- Mg4Rh7As6 (Im-3m, No. 229): r2SCAN ρ_calc 7.96 g/cm3, energy relative to the most stable decomposition products -72 meV atom⁻¹, cohesive energy 4.36 eV atom⁻¹, DOS(E_F) 0.33 per eV per atom
- Ca2Ni7 (R-3m): r2SCAN ρ_calc 6.51 g/cm3, energy relative to the most stable decomposition products -3 meV atom⁻¹, cohesive energy 4.19 eV atom⁻¹, DOS(E_F) 0.72 per eV per atom
- V2MnSi6 (C222, No. 21): r2SCAN ρ_calc 4.96 g/cm3, energy relative to the most stable decomposition products 22 meV atom⁻¹, cohesive energy 4.86 eV atom⁻¹, DOS(E_F) 0.24 per eV per atom
- scheelite-type hafnium germanate: r2SCAN ρ_calc 8.45 g/cm3, energy relative to the most stable decomposition products -14 meV atom⁻¹, cohesive energy 6.42 eV atom⁻¹
- CoSn3 (Cmce): r²SCAN+rVV10 ρ_calc 8.36 g/cm3, energy relative to the most stable decomposition products 40 meV atom⁻¹, cohesive energy 3.81 eV atom⁻¹, DOS(E_F) 0.33 per eV per atom
- NdTh (R-3m, No. 166): r2SCAN ρ_calc 9.37 g/cm3, energy relative to the most stable decomposition products 50 meV atom⁻¹, DOS(E_F) 1.38 per eV per atom
- TiV2C3 (Immm, No. 71): r2SCAN ρ_calc 5.54 g/cm3, energy relative to the most stable decomposition products 50 meV atom⁻¹, cohesive energy 6.83 eV atom⁻¹, DOS(E_F) 0.41 per eV per atom
- SmPaO4 (I4_1/amd, No. 141), non-spin-polarized: r2SCAN ρ_calc 9.25 g/cm3